Calculated properties

When TaCuZn2(110) in P4/mmm, #123 (7.9-Å-thick slab) is calculated with DFT-HSE06, the vacuum work function is 4.27 eV.

When CaPtSi(010) in Pnma, #62 (4.3-Å-thick slab) is calculated with DFT-PBEsol, the vacuum work function is 2.91 eV.